First-principles data

crystal & symmetry & method & remark & heat of formation [eV per atom] \\
\hline
Pb$_{3}$P$_{2}$As$_{4}$Cl$_{4}$ & No. 156 & DFT (LDA) & doubtful: it includes the strain energy of another functional's geometry & -0.15 \\
Sc2AlY3N6 & P2/m & DFT-PBEsol & - & -1.73 \\
cubic perovskite HfPbO$_{3}$ & - & DFT-r2SCAN & doubtful & -2.83 \\
MgRuAs2 & R3m & PET-OMat-S (machine-learned potential) & - & 0.06 \\
GaCuNiCo & No. 216 & MACE-MPA-0 (machine-learned potential) & - & -0.06 \\
In$_{2}$CuAgNi$_{2}$ & No. 38 & DFT-r2SCAN & doubtful: it includes the strain energy of another functional's geometry & 0.00 \\
SiGe & P2/c & DFT-PBEsol & - & 0.18 \\
TiZr$_{2}$Hf$_{2}$S$_{10}$ & No. 166 & DFT-PBEsol & - & -1.30 \\
Sr2RuNbO6 & P4/mmm & DFT-r2SCAN & doubtful: it includes the strain energy of another functional's geometry & -2.62 \\
GeBi$_{3}$SbTe$_{7}$ & No. 156 & DFT-r2SCAN & doubtful: it includes the strain energy of another functional's geometry & -0.19 \\
AgCu3Se2 & R-3m & PET-MAD-S 1.6 (machine-learned potential) & - & -0.04 \\
Hf2GeSiO8 & P3m1 & DFT-PBE & doubtful: it includes the strain energy of another functional's geometry & -2.69 \\